First-principles data

rhombohedral LaNiO3 [No. 167], vanadium at the Ni position, 12.5% V substitution / HSE06 (remark: doubtful) / average DOS within approximately ±0.4 eV of the Fermi level: 0.000 states/eV per atom
tetragonal MnGaGe [No. 129], Ni at the Ge position, substituted fraction x = 1/8 / HSE06 / average DOS within approximately ±0.4 eV of the Fermi level: 0.314 states/eV per atom / spin polarization near the Fermi level: -24.75 % / net spin magnetisation per cell: 26.55 Bohr magnetons / maximum spin magnetic moment on a single atom: 3.551 Bohr magnetons